1. monoclinic Bi4AuPd in P21/c, #14: r2SCAN-L density of electronic states g(E) within roughly 0.4 eV on either side of the Fermi level 0.482 states/eV per atom
2. rhombohedral SnCdRb2Cl6 in R-3, #148, (10-10) surface, 8.7 Å slab: r²SCAN calculated minimum direct band gap 3.490 eV
3. Nb3B4 in Immm, (010) surface, 8.2 Å film: HSE06 work function 4.4 eV; vs lab value: Nb3B4 (Immm): work function 3.89 eV (298 K)
4. Ti2FePtSb2 in I-42d: PBEsol calculated electronic band gap 0.8 eV
5. PbC2N2S2 in C2/c, neutral N-on-S antisite, 28-atom cell, from the pure elements: LDA (remark: doubtful: it includes the strain energy of another functional's geometry) formation enthalpy 1.8 eV
6. orthorhombic VOBr2 in Immm, #71, 2D form, 1-layer slab: HISS magnetic moment 0.2 Bohr magnetons per atom
7. Ta8Au in I4/mmm, (110) surface, 20.4 Å film: EAM (force field) surface energy γ 2.1 J m-2
8. monoclinic InZn2AgSr in C2, #5, gold at the silver position, site fraction 1/5: HSE06 substitution energy -0.8 eV
9. monoclinic Ag2Ca4Sr in P21/m, #11, neutral calcium vacancy defect (3-fold site), 28 atoms per supercell, pure elements as reference: r²SCAN formation enthalpy 1.4 eV
10. trigonal GaBAs2 in P3m1, #156, cadmium at the gallium position, site fraction 1/9: r2SCAN+D4 (remark: doubtful: the k-points may have missed a band edge, or a crossing of bands) calculated largest energy gap near the Fermi level 0.322 eV
11. Ti3Mo2Pt in P4/mmm, neutral Ti vacancy (next to 4 Mo, 4 Pt and 6 Ti), 24-atom cell: PBEsol density of electronic states g(E) within roughly 0.4 eV on either side of the Fermi level 1.045 states/eV per atom
12. Sr2TaNbN2O4 in I4: MACE-MPA-0+D3(BJ) (machine-learned potential) polycrystalline transverse sound velocity 3.719 km s⁻¹, Debye temperature ΘD from the average sound velocity 518.5 K
13. SrCa2Mg9 in R-3m, neutral Mg vacancy (site 3 of 3), 48-atom cell, from the pure elements: PBEsol formation enthalpy 0.9 eV
14. tetragonal Al8NiSc2 in P4/mmm, #123, neutral nickel-on-aluminum antisite defect (site 3 of 3), 44 atoms per supercell, pure elements as reference: PET-OMat-S (machine-learned potential) formation enthalpy -0.1 eV
15. tetragonal Nb2Ta5 in I4/mmm, #139, (101) surface, 9.7 Å slab: r2SCAN+SOC density of electronic states g(E) within roughly 0.2 eV on either side of the Fermi level 1.031 states/eV per atom
16. AgAuInBSe4 in I-4: LDA density of electronic states g(E) within roughly 0.4 eV on either side of the Fermi level 0.176 states/eV per atom
17. trigonal Al6CuNiPt2 in P3m1, #156, zinc at the aluminum position (next to 3 Cu and 3 Pt), site fraction 1/24: r²SCAN substitution energy 0.5 eV
18. PtPbAsO6 in P312, neutral Li interstitial, 27-atom cell, from the pure elements: PBEsol formation enthalpy -3.1 eV
19. Ru2Ir3Zn in P4/mmm: PET-OMAD-S (machine-learned potential) bulk modulus B0 279 GPa
20. Hf2Pt9Bi in P4/mmm, neutral Pt vacancy (site 2 of 4), 24-atom cell: HISS density of electronic states g(E) within roughly 0.4 eV on either side of the Fermi level 0.279 states/eV per atom
21. ordered Hf0.6Zr0.4S0.4Se1.6, phosphorus at the selenium position (site 4 of 8) in a sheet, 6.25% P doping: r²SCAN vertical height h between the lowest and highest atoms 3.251 Å, ⟨d⟩ from the doped site to its 3 NNs 2.546 Å, relative variation of the area per atom -0.969 %
22. monoclinic Au2ZnF8 in P21/c, #14, gallium at the zinc position, site fraction 1/4: PBEsol (remark: doubtful) net μ_spin per cell 0.254 μ_B, highest spin magnetic moment among all atomic sites 0.023 μ_B
23. Li2CdGeS4 in Fmm2: r²SCAN electron band mass 0.27 m_0
24. rhombohedral MoNbHf2C4 in R3m, #160: r²SCAN V/N 12 Å3/atom